Crystal, Symmetry, Method, Net magnetic moment [μB/atom]
YFe2Ga2B, P4/mmm, r2SCAN, 0.00
Cd3F12Fr4Na, Im-3m, r2SCAN, 0.05
HfTa4Ru5, P4/mmm, r2SCAN, 0.01
O6Sr2TiW, P-1, r2SCAN+U, 0.00